DFT results

Hf₂MoIr (P4/mmm) by r2SCAN meta-GGA => average atomic basin volume of hafnium from Bader analysis 13.4 Å³, average atomic basin volume of molybdenum from Bader analysis 20.6 Å³, average atomic basin volume of iridium from Bader analysis 23.2 Å³